Computed values

a-TiO₂ with a surface OH coverage of 4.1 per nm², H2 adsorbed on a full inhibitor layer of butanethiol (bound by BuSH + OH* → C4H9S* + H2O; 2.7 per nm²), 1.46 nm² cell by transition-state theory on HSE06-D3(BJ)//r²SCAN+rVV10 (remark: r2SCAN+rVV10 missed its lab check on layers' densities and losses; one patch of a glass that a learned potential made) -> Arrhenius activation energy of molecular desorption at 250 °C 0.03 eV, log10 of the rate coefficient for molecular desorption in s⁻¹ at 150 °C 12.5, log10 of the rate coefficient for molecular desorption in s⁻¹ at 250 °C 12.6, log10 of the rate coefficient for molecular desorption in s⁻¹ at 350 °C 12.6, log10 of the rate coefficient for molecular desorption in s⁻¹ at 450 °C 12.6